formula, case, method, remark, C 1s core-electron binding energy (CEBE) from the adsorbate-free substrate's vacuum level on a scale anchored to one measured line [eV]
amorphous SiO2 with 4.1 Si-CH3 per nm², "surface C atom (bonded to 3 H, and to C of the adsorbate; 0.1 Å above the adsorbate-free surface's top heavy atom) beside reacted CO2 (turned into C2H3O2 (with CH3 from the slab, on Si)), coverage 0.69 per nm²", r²SCAN ΔSCF on r²SCAN+rVV10 geometries, "its lab check passed, but had no case like this; one small patch, and a learned potential made the glass; other products may be lower", 290.10